Calculated properties

Within r2SCAN molecular dynamics, one impact of a neutral 5 eV F atom on amorphous SiO2 with 1.4 free OH groups per nm² (incident along the normal, aimed at a point 0.1 Å from the highest Si atom, on a line that passes 1.28 Å from O at the top and 1.96 Å from H 0.1 Å above the top, slab at 0 K) (remark: one trajectory, not a mean; a learned potential made the glass) is found to have a maximum depth d_max of F below the topmost host atom (negative above it) of 0.84 Å, a minimum over time of the distance from the projectile to the nearest H atom of 1.89 Å, a minimum over time of the distance from the projectile to the nearest O atom of 1.65 Å and a minimum over time of the distance from the projectile to the nearest Si atom of 1.43 Å.
An O atom (bonded to 3 In and 1 Zn; 3.33 Å from the defect) at an O vacancy holding two H (charge +2; as one H on metal and a hydroxyl; the missing O was bonded to 4 Zn; nearest metals Zn at 1.9 Å, Zn at 1.9 Å, Zn at 2.1 Å, Zn at 3.2 Å and Zn at 3.4 Å) in a-InZnO (In:Zn = 1:3) was studied in r2SCAN meta-GGA (remark: not checked against measurements; a learned potential made the glass; without the cell's charged background, about 0.2 eV higher per unit of positive charge; with the core hole its sign may differ), where its O 1s binding energy shift without final-state effects, relative to the O average in the defect-free film equals 0.20 eV and its ΔE_B(O 1s, initial state) with respect to the same site in the defect-free cell equals 0.06 eV.
gaseous BF3(NHMe2) (name: (dimethylamine)trifluoroboron) was studied in binary-encounter-Bethe (BEB) theory on G0W0 levels//ωB97X-D3(BJ) (remark: not checked against measurements), where its Maxwellian-averaged ionization rate coefficient at an electron temperature of 2 eV equals 5.6e-17 m³/s, its Maxwellian-averaged ionization rate coefficient at an electron temperature of 3 eV equals 8.2e-16 m³/s, its Maxwellian-averaged ionization rate coefficient at an electron temperature of 5 eV equals 8.5e-15 m³/s and its Maxwellian-averaged ionization rate coefficient at an electron temperature of 10 eV equals 6.2e-14 m³/s.
adatom–rest-atom Si(111)(2×2) dosed from the pristine state to 5.9 adsorbed HBr per nm² (in-plane supercell area: 1.53 nm2) was studied in r2SCAN+rVV10 (remark: a rebuilt layer, which a real surface needn't reach), where its avg. Bader partial charge, added H on 1 Si equals -0.65 e and its average H–Si distance for added H with 1 bonded Si neighbours equals 1.480 Å.
Within LAK with a full core hole on r2SCAN geometries, an O atom (neighbours Zn at 1.95 Å (which has 4 O), In at 2.16 Å (5 O), In at 2.17 Å (6 O), In at 2.47 Å (5 O)) in a-InZnO (In:Zn = 5:1) (quenched, defect-free, sample ID 5, 1 eV broadening applied, energy calibrant: measured ZnO peak) (remark: not checked against measurements; a learned potential made the glass) is found to have a σ_peak (O K-edge absorption, 1st of 3 peaks) of 1.38 Mb, an absolute height of the 2nd of 3 peaks in the oxygen K-edge absorption spectrum of 0.66 Mb and an O K-edge absorption cross section at the 3rd of 3 peaks of 0.46 Mb.
A sulfur-on-oxygen substitution paired with the oxygen vacancy (SO–VO) in m-hafnium dioxide (S = 1/2 center of charge -1 and roughly C1 symmetry, on one O site coordinated by 3 Hf at 2.08 Å on average and another by 3 Hf at 2.08 Å on average) was studied in HSE06 hybrid DFT (remark: this charge is never the stable one), where its net unpaired spin on all hafnium atoms combined equals 0.68 electrons, its net unpaired spin on all oxygen atoms combined equals 0.28 electrons and its net unpaired spin on all sulfur atoms combined equals 0.04 electrons.
Within detailed balance with unit sticking on rev-vdW-DF2, Ir(C2H4)2Cp adsorbed on Ir(211) (remark: this method missed its lab check on binding energies; an adsorbate's ring lies on the surface, and has nearly left its metal; some starts fell apart, so it may be short-lived) is found to have a log10(k_des/s⁻¹) at 200 °C of -34.6, a log10(k_des/s⁻¹) at 300 °C of -25.3 and a log10(k_des/s⁻¹) at 400 °C of -18.8.
Within HSE06 on r2SCAN geometries, a Ga atom (with a share of the trapped electrons; neighbours O at 1.86, 1.93 and 2.02 Å; nearest metal Zn at 2.50 Å; 3.48 Å from the defect) at interstitial H (charge -1; as a hydroxyl; nearest metals Zn at 2.4 Å, Zn at 2.4 Å, Zn at 2.6 Å, Zn at 2.7 Å and Zn at 3.2 Å) in a-GaZnO (Ga:Zn = 1:1) (remark: such values missed their lab check; a learned potential made the glass; metals trap two of the electrons; includes a lasting rearrangement of the glass) is found to have a gallium-71 quadrupolar coupling C_Q of -31.1 MHz and a η_Q of 0.64.
Within rev-vdW-DF2, the reaction Al(C2H5)(Cp)* → Al(Cp)* + C2H5* on Al-terminated NiAl(100) (remark: this method puts whole depositions too far uphill; an adsorbate's ring lies on the surface, and has nearly left its metal) is found to have a ΔE of reaction with adsorbates at infinite separation of -0.41 eV.
Within optB88-vdW//rev-vdW-DF2, the reaction RhCp(CO)2(g) + 25/4 O2(g) → Rh(s) + 5 CO2(g) + 2 CO(g) + 5/2 H2O(g) (remark: this method missed its lab check, putting depositions too far uphill) is found to have a reaction energy (electronic) of -25.16 eV, a Gibbs free energy of reaction at 200 °C and 1 bar partial pressure of each gas of -26.39 eV, a Gibbs free energy of reaction at 300 °C and 1 bar partial pressure of each gas of -26.67 eV and a Gibbs free energy of reaction at 400 °C and 1 bar partial pressure of each gas of -26.94 eV.
Within rev-vdW-DF2 with spin-orbit coupling, a bilayer of SnSSe (Se-Sn-S from the bottom) on HfSe2 in AbC AbC stacking (sites lettered from the bottom, anions in capitals, strained to a common lattice) (remark: not checked against measurements) is found to have a VB edge position at Γ relative to E_vac on the upper side of -5.892 eV, a VBM weight on layer 1 from the bottom of 98 %, a VBM weight on layer 2 from the bottom of 2 %, a CBM energy at the M point referenced to the top-surface vacuum level of -5.703 eV, a proportion of the conduction-band-edge state localised in layer 1 from the bottom of 49 % and a proportion of the conduction-band-edge state localised in layer 2 from the bottom of 51 %.
Within rev-vdW-DF2 with HSE06 band edges, an interstitial sodium atom (Na_i) in tetragonal ordered In0.5Al0.5P (space group P-4m2) (each chemical potential set to the energy per atom of the pure element) (remark: a lower state may be missing; not checked against measurements) is found to have a defect formation energy E^f for a mid-gap Fermi level of 0.76 eV and a favored charge state for the Fermi level at the gap center of 1 e.